Compound; Symmetry; Theory; Result
VPdCuO6; P21212, no. 18; r²SCAN; E_form -1.2 eV per atom
Cs2Ta2Te3S3; C2; r2SCAN+rVV10; bulk modulus K 21 GPa